DFT results

- MoMnO4 (space group P2/c): HSE (remark: not the ground state) maximum site-projected spin moment 2.631 μB
- Nb, neutral H interstitial (H_i), vs. pure elements, 32 atoms/cell: GGA-PBE energy of formation -0.4 eV